First-principles data

rVV10 predicts that monoclinic Hf3ZrSe12 [Cm, no. 8] (remark: doubtful: the gap is so narrow that the bands may be crossed or inverted) has a theoretical bandgap of 0.11 eV. DFT-LDA predicts that monoclinic Mg5YAg6 [P2/m, no. 10] has a D(E) averaged from about 0.4 eV below to about 0.4 eV above EF of 0.353 states/eV per atom. HSE03 predicts that the (100) tetragonal Hf2Co2Au surface [P4/mbm, no. 127] (3.5 Å thin film) (remark: doubtful) has a spin polarization around the Fermi energy of -4.06 %. HSE06 hybrid DFT gives a gold atom occupying a silicon lattice site in η-Fe5Si3 (1 out of 12) a D(E) averaged from about 0.4 eV below to about 0.4 eV above EF of 0.251 states/eV per atom, a spin polarization around the Fermi energy of -33.85 %, a net μ_spin per cell of 48.55 μ_B and a maximum spin magnetic moment on a single atom of 3.148 μ_B. r2SCAN+D4 gives the (100) perovskite LuGaO3 surface (8.3 Å thin film) an electron affinity χ of 3.42 eV. BEEF-vdW predicts that the neutral oxygen interstitial in tetragonal Nb3Ru5B2 [P4/mbm, no. 127] (40-atom cell, μi = μi(pure element)) (remark: doubtful: it includes the strain energy of another functional's geometry) has a formation energy of -0.27 eV. rev-vdW-DF2 predicts that an ultrathin sheet of monoclinic Nb2Sn3S10 [C2/m, no. 12] (layer count 1) has a formation energy of -0.65 eV/atom. r2SCAN+SOC gives Ca substituting for Sc in K2ScRuO6 [Fm-3m] (1 in 4) a substitution energy E_sub of 3.49 eV. rev-vdW-DF2 predicts that a tin atom occupying a germanium lattice site in tetragonal Zr4RhGe [I422, no. 97] (1 out of 4) has a D(E) averaged from about 0.4 eV below to about 0.4 eV above EF of 1.033 states/eV per atom. HSE06 hybrid DFT gives monoclinic PdTe2O5 [C2/c, no. 15] an a of 12.49 Å, a lattice parameter b of 5.535 Å and a lattice parameter c of 7.703 Å. DFT-LDA gives TiS [P63/mmc] a D(E) averaged from about 0.4 eV below to about 0.4 eV above EF of 0.554 states/eV per atom. r2SCAN meta-GGA gives Cu3HgCo4S8 [R-3m] a D(E) averaged from about 0.4 eV below to about 0.4 eV above EF of 0.335 states/eV per atom and a mixing enthalpy with respect to R-3m HgCoS2 and R-3m CuCoS2 of 17.94 meV atom⁻¹. SOGGA predicts that the (110) surface of Fe4Pt3Ni [P4/mmm] (3.8 Å film) has a net magnetization of 1.78 μ_B/atom. HSE06 hybrid DFT gives monoclinic Be2MgZnGe4N8 [Pm, no. 6] a ρ of 5.110 g/cm³, an average nearest-neighbor distance of 1.852 Å, an a of 5.299 Å, a lattice parameter b of 6.194 Å, a lattice parameter c of 5.327 Å and a cell angle beta (conventional cell) of 108.5 °. rMS-RPBEl predicts that a sulfur atom occupying a carbon lattice site in hexagonal TiTaAlC [P-6m2, no. 187] (1 out of 8) has a D(E) averaged from about 0.4 eV below to about 0.4 eV above EF of 0.375 states/eV per atom. DFT (PBEsol) predicts that triclinic Ti2Fe2Co7Au [P1, no. 1] (middle pair) (remark: doubtful) has a D(E) averaged from about 0.4 eV below to about 0.4 eV above EF of 1.139 states/eV per atom, a spin polarization around the Fermi energy of -55.16 %, a net μ_spin per cell of 26.23 μ_B, a maximum spin magnetic moment on a single atom of 2.817 μ_B and an energy change ΔE on forming the pair from isolated defects of -0.530 eV.